At the Boltzmann equation in r²SCAN+rVV10 level, Sn2HgBeAs4 (space group I-42m, #121) shows a fraction of the phonon thermal conductivity carried by interband tunneling at 300 K (r2SCAN BTE) of 1.10 %, a r2SCAN+rVV10 anisotropy ratio (max/min) of the lattice thermal conductivity at 300 K of 1.43, a smallest principal value of the lattice thermal conductivity tensor at 300 K from r²SCAN with van der Waals interactions of 4.68 W m-1 K-1, a mean phonon Γ/ω (r2SCAN+vdW, 300 K) of 1.1 % and a κl,avg (300 K, phonon BTE, r2SCAN) of 6.04 W m-1 K-1.
At the r2SCAN level, Mg2Si2As3P (space group C2, #5) shows a magnetic moment of 0.0 μ_B/atom.